compound & space group & method & Vzz(Bi) [×10²¹ V/m²] & EFG asymmetry (Bi) & size of the Bi NMR quadrupolar coupling CQ [MHz] & Bi NQR frequency ν_NQR (highest line) [MHz] & Vzz(Fe) [×10²¹ V/m²] & EFG asymmetry (Fe) \\
\hline
bismuth ferrite & R-3c & r2SCAN+U & 39.3 & 0.00 & 401 & 66.9 & 1.77 & 0.00 \\